Simulation summary

Formula  Theory  Remark  Result
Fm-3m TiN(100) on I-42d ZnGeP2(110)  r2SCAN+rVV10  this method failed a lab check: work of separation  work of separation 1.06 J/m²
Sb2TeSe2(0001) [R3m]/CuAlTe2(110) [I-42d] stack  r2SCAN+rVV10  -  work of separation 0.16 J/m²; shortest distance across 3.08 Å; interface dipole -0.47 eV
Pmn21 Cu2HgSiSe4(110) on I41/amd TbAsO4(110)  r2SCAN+rVV10  -  work of separation 0.45 J/m²; shortest distance across 2.12 Å; interface dipole -0.46 eV
LaCuOS(001) [P4/nmm]/AlInN2(100) [Pmc2_1] [wurtzite (11-20)] stack  r2SCAN+rVV10  -  work of separation 2.42 J/m²; shortest distance across 1.85 Å; interface dipole -0.22 eV
WC(10-10) [P-6m2]/Y2SiO5(10-1) [C2/c] stack  r2SCAN+rVV10  this method failed a lab check: work of separation  work of separation 0.94 J/m²
AlTi4N3(0001) [P6_3/mmc]/Th(100) [Fm-3m] stack  r2SCAN+rVV10  -  work of separation 3.27 J/m²; shortest distance across 2.82 Å; contact potential 1.31 eV
RuAl(110)/B-terminated NbB2(0001) interface  r2SCAN+rVV10  -  work of separation 4.42 J/m²; work of adhesion (at most twice the metal's surface energy) 4.42 J/m²; contact angle 50 degrees; spacing 1.76 Å
InGaO3(0001) [P6_3/mmc]/ScCl3(0001) [R-3] stack  r2SCAN+rVV10  -  work of separation 0.18 J/m²; shortest distance across 3.15 Å; interface dipole 0.10 eV